According to DFT-PBEsol, a 5-atom Co cluster on θ-TaN(0001), with a full layer of NH in the places of the next N (remark: an idealized termination; the same calculation in r2SCAN+rVV10 missed its lab check; reactions weren't searched for, so a lower one may exist) has an energy of a form that breaks surface bonds, relative to the lowest intact form of -1.74 eV. At the r²SCAN+rVV10 level, Ru_5/ML-MoTe₂ (ML = monolayer) (remark: this method missed its lab check; reactions weren't searched for, so a lower one may exist) shows an energy of a form that breaks surface bonds, relative to the lowest intact form of -8.38 eV. According to r²SCAN+rVV10, a cluster of 6 Ni atoms on bare CoSi₂(111) ending in Si-Co-Si (remark: this method missed its lab check; reactions weren't searched for, so a lower one may exist) has an energy of a form that breaks surface bonds, relative to the lowest intact form of -0.49 eV. At the r²SCAN+rVV10 level, a 3-atom Rh nucleus on low-cristobalite SiO₂(101) covered with 4.9 NH₂ per nm² (remark: the surface is metastable, as it has a lower form; this method missed its lab check; reactions weren't searched for, so a lower one may exist) shows an energy of a form that breaks surface bonds, relative to the lowest intact form of -0.55 eV. At the r²SCAN+rVV10 level, 2-atom Mo cluster on CH₃-covered Si(111) with full coverage of one CH₃ on each top-layer Si atom (remark: this method missed its lab check; reactions weren't searched for, so a lower one may exist) shows an energy of a form that breaks surface bonds, relative to the lowest intact form of -2.57 eV. According to r²SCAN+rVV10, Ta_6 supported on β-Si₃N₄ (101̄0) with 4.5 NH₂ per nm² and 4.5 NH per nm² (remark: this method missed its lab check; reactions weren't searched for, so a lower one may exist) has an energy of a form that breaks surface bonds, relative to the lowest intact form of -2.58 eV.